First-principles data

Q: What does DFT-r2SCAN give for TlIn(BO3)2 (space group R-3)?
A: The crystallographic density Dx is 6.59 g cm⁻³, the decomposition energy (negative if stable) is -1 meV per atom and the cohesion energy is 5.39 eV per atom.